Simulation summary

With r²SCAN+rVV10, we obtain for monoclinic UCrSe4 [No. 10] a largest spin moment within a sphere of 2.88 μB.